crystal; symmetry; system; functional; result
TiSe₃; No. 11; temperature: 600; a constant relaxation time in r2SCAN with spin-orbit coupling; Seebeck coefficient without doping at 600 K -132 μV/K
Cu₂SiSe₃; No. 44; temperature: 600; a constant relaxation time in r2SCAN with spin-orbit coupling; Seebeck coefficient without doping at 600 K -33 μV/K
Cu₂ThP₂; No. 164; -; a constant relaxation time in r2SCAN with spin-orbit coupling; "Seebeck coefficient without doping at 600 K -70 μV/K; Seebeck coefficient with 10²¹ electrons per cm³ at 600 K from the bands alone -58 μV/K; Seebeck coefficient with 10²¹ holes per cm³ at 600 K from the bands alone 104 μV/K"
CeNa₂P₂; No. 164; temperature: 600; a constant relaxation time in r2SCAN with spin-orbit coupling; Seebeck coefficient without doping at 600 K 739 μV/K
NdN; Fm-3m; temperature: 600; a constant relaxation time in r2SCAN with spin-orbit coupling; Seebeck coefficient without doping at 600 K -59 μV/K
Cu2ZnSnS4; I-42m; temperature: 600; a constant relaxation time in r2SCAN with spin-orbit coupling; Seebeck coefficient without doping at 600 K -176 μV/K
NbCsI₆; No. 216; -; a constant relaxation time in r2SCAN with spin-orbit coupling; "Seebeck coefficient without doping at 600 K 49 μV/K; Seebeck coefficient with 10²¹ electrons per cm³ at 600 K from the bands alone -131 μV/K; Seebeck coefficient with 10²¹ holes per cm³ at 600 K from the bands alone 141 μV/K"